First-principles data

amorphous HfO2 with 6.7×10¹⁴ OH/cm², reaction [CH3S]* + HfCp(NMe2)3 → NMe2* + [CH3S]Hf(C5H5)(NMe2)2 (HfCp(NMe2)3 = (cyclopentadienyl)tris(dimethylamido)hafnium) at a full inhibitor layer of methanethiol (bound by MeSH + OH* → CH3S* + H2O; 3.3 per nm²), 1.19 nm² supercell by r²SCAN+rVV10 (remark: not checked against measurements; from a constrained structure, not a true saddle; one patch of a glass that a learned potential made; the true top may be higher) → transition-state energy (relative to the separated reactants) -0.43 eV, activation barrier (from the adsorbed state) 0.59 eV
bare Ru(0001), reaction HfI4 → HfI4* (between the inhibitors) at a full inhibitor layer of bis(dimethylamino)dimethylsilane (bound by SiMe2(NMe2)2 → SiC6H17N2* + ½ H2; 1.9 per nm²), 1.57 nm² cell by r²SCAN+rVV10 (remark: not checked against measurements; the inhibitors move aside, over an unknown barrier; the top may be a constrained point on the way into the layer) → transition-state energy (relative to the separated reactants) -0.10 eV, activation barrier (from the adsorbed state) 0.40 eV